Calculated properties

Ca2IrNiO6 (space group C2/m), substitutional Pd impurity at the Ir site, 1 of 4 replaced by hybrid DFT (HSE06) → calculated energy gap between occupied and unoccupied states 0.000 eV, total spin magnetic moment of the cell 15 μB, largest single-site spin moment (m_max) 1.728 μB
InGa5AlSb7 (space group Cm) by DFT (LDA) → calculated energy gap between occupied and unoccupied states 0.000 eV